[r2SCAN+rVV10] Ag2HgSiTeSe3 (Cm, #8): density = 6.36 g/cc, energy relative to competing phases = 51 meV/atom, atomisation energy per atom = 3.05 eV/atom
[r²SCAN] Ba3Lu2O6 (barium lutetium oxide) (Cmce, #64): density = 7.20 g/cc, energy relative to competing phases = 16 meV/atom, atomisation energy per atom = 6.16 eV/atom
[r2SCAN+rVV10] La2BiTe5 (lanthanum bismuth telluride) (Amm2, #38): density = 7.12 g/cc, energy relative to competing phases = 90 meV/atom, atomisation energy per atom = 4.14 eV/atom, D(E_F) = 0.23 per eV per atom
[r²SCAN] Pa-Pb compound PaPb3 (Pm-3m, #221): density = 12.59 g/cc, energy relative to competing phases = -83 meV/atom, atomisation energy per atom = 3.79 eV/atom, D(E_F) = 0.91 per eV per atom
[r2SCAN+U] LiV4O10 (lithium vanadium oxide) (Pmn2_1, #31): density = 3.35 g/cc, energy relative to competing phases = 23 meV/atom
[r²SCAN] Y4PtTe (yttrium platinum telluride) (Pnma, #62): density = 6.98 g/cc, energy relative to competing phases = 43 meV/atom, atomisation energy per atom = 5.08 eV/atom, D(E_F) = 0.80 per eV per atom
[r²SCAN] Mn-Fe compound Mn13Fe3 (Amm2, #38): density = 6.79 g/cc, energy relative to competing phases = 45 meV/atom, atomisation energy per atom = 3.45 eV/atom, D(E_F) = 0.65 per eV per atom
[r²SCAN] Ca7Ga3N2 (calcium gallium nitride) (Cmmm, #65): density = 3.11 g/cc, energy relative to competing phases = 19 meV/atom, atomisation energy per atom = 3.43 eV/atom, D(E_F) = 0.46 per eV per atom
[r²SCAN] ScZn2Ge (P4/mmm): density = 6.31 g/cc, energy relative to competing phases = 38 meV/atom, atomisation energy per atom = 3.14 eV/atom, D(E_F) = 0.26 per eV per atom
[GGA-PBEsol] Ba-Cu-Bi compound BaCuBi (P6_3/mmc, #194): density = 7.65 g/cc, energy relative to competing phases = 65 meV/atom, D(E_F) = 0.09 per eV per atom
[vdW-DF3-opt2] Sc4SbTe3 (P6_3/mmc, #194): density = 5.66 g/cc, energy relative to competing phases = -1 meV/atom, D(E_F) = 0.58 per eV per atom
[rev-vdW-DF2] Ba-Zn compound Ba2Zn (I4/mmm, #139): density = 4.54 g/cc, energy relative to competing phases = -11 meV/atom, D(E_F) = 1.16 per eV per atom
[r2SCAN+U] FeIrO4 (iron iridium oxide) (P2/c, #13): density = 8.27 g/cc, energy relative to competing phases = 56 meV/atom, D(E_F) = 0.38 per eV per atom
[r²SCAN] LaPd2In (P63/mmc): density = 8.76 g/cc, energy relative to competing phases = -9 meV/atom, atomisation energy per atom = 4.48 eV/atom, D(E_F) = 0.49 per eV per atom
[r²SCAN] dinickel nitride (P4/mmm, #123): density = 7.79 g/cc, energy relative to competing phases = 95 meV/atom, atomisation energy per atom = 4.61 eV/atom, D(E_F) = 0.66 per eV per atom
[GGA-PBEsol] BaZn2Sb2 (barium zinc antimonide) (Pnma, #62): density = 6.35 g/cc, energy relative to competing phases = -31 meV/atom, D(E_F) = 0.06 per eV per atom
[r2SCAN+rVV10] Y2SiTe (R-3m, #166): density = 5.08 g/cc, energy relative to competing phases = 17 meV/atom, atomisation energy per atom = 5.31 eV/atom, D(E_F) = 0.12 per eV per atom
[r²SCAN] Hf-Co-Be compound HfCoBe (Pnma, #62): density = 10.51 g/cc, energy relative to competing phases = 71 meV/atom, atomisation energy per atom = 5.24 eV/atom, D(E_F) = 0.72 per eV per atom
[r2SCAN+rVV10] HgZn2Te3 (mercury zinc telluride) (Imm2, #44): density = 6.57 g/cc, energy relative to competing phases = 5 meV/atom, atomisation energy per atom = 2.34 eV/atom
[r²SCAN] Nb3Al2C (niobium aluminum carbide) (P4_132, #213): density = 6.41 g/cc, energy relative to competing phases = -24 meV/atom, atomisation energy per atom = 6.24 eV/atom, D(E_F) = 0.29 per eV per atom
[r2SCAN+rVV10] BiS2 (C2/m): density = 6.29 g/cc, energy relative to competing phases = 11 meV/atom, atomisation energy per atom = 3.27 eV/atom
[r2SCAN+rVV10] Sc6SbSe4 (Cmcm, #63): density = 5.04 g/cc, energy relative to competing phases = 44 meV/atom, atomisation energy per atom = 5.10 eV/atom, D(E_F) = 0.69 per eV per atom
[r²SCAN] β-magnesium arsenide (P-3m1, #164): density = 3.49 g/cc, energy relative to competing phases = 31 meV/atom, atomisation energy per atom = 2.94 eV/atom [observed: Mg3As2 (phase not stated): density = 3.15 g/cm³ (298 K)]
[r²SCAN] Co7NiSi16 (cobalt nickel silicide) (Fm-3m, #225): density = 5.08 g/cc, energy relative to competing phases = -1 meV/atom, atomisation energy per atom = 5.10 eV/atom, D(E_F) = 0.31 per eV per atom